DFT results

Formula; Case; Theory; Remark; Reactive adsorption energy from the gas (negative if exothermic) [eV]
COS on low-cristobalite SiO₂(101) with OSiMe3 and OH densities of 2.4 and 2.4 per nm², respectively; coverage 0.61 per nm², reacted: C2H3SO (with CH3 from the surface, on Si); HSE06-D3//r²SCAN+rVV10; "not checked against measurements; one of several forms of this termination; other products may be lower"; -0.93
3-hexyne adsorbed on Si(100)-(2×1), with one OH and one H on each dimer, and every OH on the same side of the row; coverage 0.85 per nm², reacted: 2 of its C on 1 Si, inserted into a surface bond, and in the surface 1 Si-Si bond opened; RPBE-D3//r²SCAN+rVV10; "not checked against measurements; other products may be lower"; -1.62
AlMe3 adsorbed on bare monoclinic HfO2(001); coverage 0.95 per nm², reacted: split into AlC2H6 (on Hf and O) and CH3 (on Hf), 1 Al-C bond opened; rev-vdW-DF2//r²SCAN+rVV10; "not checked against measurements; counts from the monomer, though the vapour can be largely dimers; the surface is metastable, as it has a lower form; other products may be lower"; -3.13